SnGe [P-6m2, No. 187] / DFT-PBE / electronic DOS in a window of about ±0.2 eV centered on the Fermi energy 0.047 states/eV per atom
Cs4As3Cl3 [Cm, No. 8] / optB88-vdW / cell volume per atom 40 A^3/atom
InGaSeTe [P3m1, No. 156], two-dimensional crystal, 1 monolayer / DFT (LDA) (remark: doubtful) / E_vac − E_CBM 3.8 eV
Mg2ZnO3 [P3m1, No. 156] / DFT (LDA) / computed maximum gap around the Fermi energy 2.217 eV / computed HOMO-LUMO energy gap ΔEHL 2.217 eV
HfTi4VN6 [P3m1] / DFT (LDA) / electronic DOS in a window of about ±0.4 eV centered on the Fermi energy 0.461 states/eV per atom
AgCu2Sn [Pmn21], (100) surface, 8.9 Å film / DFT-PBEsol / work function Φ 4.6 eV
HfSSe [R3m], sheet, 1 layer / PBE+D3(BJ) (remark: doubtful) / ionization potential 6.5 eV
MnSiSb2 [P3m1, No. 156], (11-20) surface, t_film = 4.0 Å / DFT (LDA) / surface energy γ 0.6 J/m²
β-TiBr3 [P63/mcm, No. 193], substitutional Hf impurity at the Ti site (Hf_Ti), on 1 of 6 sublattice sites / MACE-MPA-0 (machine-learned potential) (remark: doubtful: it includes the strain energy of another functional's geometry) / ΔE_sub -0.8 eV
Ga2AlPAs2 [Imm2, No. 44], (010) surface, t_film = 11.9 Å / PBEsol+D3 / surface energy γ 0.8 J/m²
Ga2SeS [P3m1, No. 156], two-dimensional crystal, 1 monolayer / r²SCAN+D3(BJ) (remark: doubtful) / E_vac − E_CBM 3.5 eV
VW2N3 [Amm2], neutral W vacancy (site 1 of 2), 30-atom cell, from the pure elements / DFT-PBE / formation energy E_f -2.3 eV
Mo4SSeTe6, neutral Mo vacancy (V_Mo) (next to 2 Mo, 1 S and 5 Te) in a sheet, relative to the pure elements, supercell of 24 atoms / DFT-PBE (remark: doubtful: it includes the strain energy of another functional's geometry) / formation energy E_f 1.6 eV
V2AlC MAX phase, (10-10) surface, t_film = 12.6 Å / DFT-PBE / work function Φ 3.9 eV
LaSO [Cmce, No. 64], (110) surface, t_film = 8.1 Å / DFT-PBE / ionization potential 3.8 eV
Pd2Si [P-62m] / DFT-PBEsol / mass density 9.573 g/cc / mean nearest-neighbour (NN) spacing 2.463 Å / lattice constant a 6.491 Å / cell parameter along the c axis 3.436 Å / average bond length from Si to its 9 closest atoms 2.532 Å; vs expt.: density = 9.59 g/cm³, a = 6.496 Å (Fe2P type (C22), Pd-rich limit)
tetragonal Zr2Fe, neutral interstitial Zr (Zr_i), 24-site supercell, μ_Zr at the Zr-rich limit / DFT (LDA) (remark: doubtful: it includes the strain energy of another functional's geometry) / formation energy E_f 2.3 eV
Re2MoO9 [Cmmm, No. 65] / MACE-MPA-0 (machine-learned potential) / K0 162 GPa
RuNiSi4, slab model of the (101) surface, ≈13-Å-thick layer, film plane {111} in the underlying cubic frame, outermost Si exchanged for Al / vdW-DF-cx / electronic DOS in a window of about ±0.2 eV centered on the Fermi energy 0.427 states/eV per atom
FeB-type TiSi [Pnma], (010) surface, 5.5 Å film / DFT (LDA) / work function Φ 4.3 eV
ThTi2O6 [C2/m], (010) surface, 5.7 Å film / MACE-MPA-0 (machine-learned potential) / surface energy γ 0.9 J/m²
Sn4TeS3Se4 [P3m1, No. 156], two-dimensional crystal, N = 2 layers / r²SCAN+D3(BJ) / CBM effective mass 0.32 m_e
stishovite (SiO2) [P42/mnm, No. 136], (110) surface, t_film = 6.0 Å / DFT-PBE / ionization potential 8.1 eV; vs expt.: SiO2 (amorphous): ionisation energy = 9.4 eV
LiAg7 [Fm-3m, No. 225], substitutional Au impurity at the Ag site (Au_Ag) (next to 12 Ag), on 1 of 28 sublattice sites / DFT (LDA) / electronic DOS in a window of about ±0.4 eV centered on the Fermi energy 0.282 states/eV per atom